Simulation summary

According to r2SCAN, Cu3Si [P6_3/mmc] has a volume of 11.6 Å³/atom. At the r2SCAN level, the (001) face of Mn6ZnGaN2 [P4/mmm] shows a surface energy γ of 1.23 J m-2. At the the RPA on parting layers (on PBEsol's orbitals, with r²SCAN+D4's spacing and relaxation) level, HfGe2F8 [C2/m] shows an exfoliation energy in the random phase approximation of 9.3 meV/Å². At the r2SCAN level, HoCd [Pm-3m] shows a bulk modulus of 64 GPa. At the r2SCAN level, the (011) surface of Ti3GaC [Cmcm] shows a WF of 3.80 eV. According to r2SCAN, the (110) surface of UMn4Al8 [I4/mmm] has a r²SCAN adsorption energy E_ads of molecularly adsorbed NH3 of -0.77 eV. According to r2SCAN, HfSe [Fm-3m] has a magnetic moment per atom of 0.00 μ_B/atom. According to r²SCAN+rVV10, MgHg2Te3 [P3m1] has a shear modulus G of 13 GPa and a Young's modulus of 36 GPa. According to HSE06, Cd2SnO4 [Pbam] has a calculated E_g^dir of 2.14 eV. At the r2SCAN level, CeCo9Si4 [I4/mcm] shows a bulk modulus of 194 GPa. According to band alignment in G0W0 (on r²SCAN's bands), the (01-1) face of BiZrO4 [P-1] (remark: about 0.4 eV less on a face of like energy) has an E_vac − E_CBM (G0W0, most stable face) of 4.59 eV. At the r²SCAN+rVV10 level, the (011) face of WNi3 [Pmmn] (no spin) shows a WF of 5.14 eV.